DFT results

Task: estimate the RPBE at r2SCAN's lattice result for Li on Zr's site in monoclinic ZrO2 in P21/c (charge -1, C1 symmetry).
Answer: average Li–O bond length over 2 bonds to the defect Li 1.989 Å and O–O bond length at the defect 1.488 Å